Calculated properties

We ran PBEsol on the point defect As<sub>Te</sub> in zinc-blende ZnTe (net charge -1 e) and found that its d_As–Zn (4 nearest Zn) is 2.40 Å and its As–Zn stretching force constant for the 4 nearest Zn neighbors is 5.9 eV/Å².